DFT results

interstitial O near the interface of monoclinic ZrO2(001) on amorphous SiO2, 3.6 Å into the monoclinic ZrO2 from interface 1, bonded to 1 O + 3 Zr at charge +2, bonded to 3 Zr at charge -2
functional: r²SCAN
remark: one site in one model; a metastable level in HSE06; the defect moves or rebonds away from this site; its depth differs with its charge; the same calculation in HSE06 missed its lab check
ε(+1/0) − E_VBM (monoclinic ZrO2): 0.46 eV
ε(0/-1) − E_VBM (monoclinic ZrO2): 1.79 eV